## trigonal YMgCo<sub>2</sub>Ge<sub>2</sub> (No. 164)
r2SCAN meta-GGA results
asymptotic Curie temperature: 129 K

## orthorhombic ZnNi<sub>4</sub>O<sub>5</sub> (No. 71)
r2SCAN meta-GGA results
asymptotic Curie temperature: -398 K

## cubic SrAg<sub>3</sub>Mn<sub>4</sub>O<sub>12</sub> (No. 204)
r2SCAN meta-GGA results
asymptotic Curie temperature: 166 K

## AgNiBr4 (P2/m)
r2SCAN meta-GGA results
asymptotic Curie temperature: 88 K

## tetragonal FeCo<sub>4</sub>Al<sub>5</sub> (No. 123)
r2SCAN meta-GGA results
remark: The state that began with all its spins parallel has moments of quite other sizes and reversed spins on Co1, and lies 19 meV per spin above this order in r2SCAN, which is far more than spins in those directions do in the model. So its spins don't follow the model, and none of these values can be relied on
asymptotic Curie temperature: 4630 K

## tetragonal TaCrIr<sub>2</sub> (No. 123)
r2SCAN meta-GGA results
asymptotic Curie temperature: -203 K
slowest spin-wave velocity v<sub>sw</sub>: 31 km/s

## monoclinic AgMn<sub>3</sub>O<sub>8</sub> (No. 12)
r2SCAN meta-GGA results
asymptotic Curie temperature: 48 K

## hexagonal Ti<sub>3</sub>Fe<sub>2</sub>Sn<sub>3</sub> (No. 189)
r2SCAN meta-GGA results
asymptotic Curie temperature: -114 K
magnon bandwidth W: 350 meV
fastest spin-wave speed: 110 km/s
slowest spin-wave velocity v<sub>sw</sub>: 77 km/s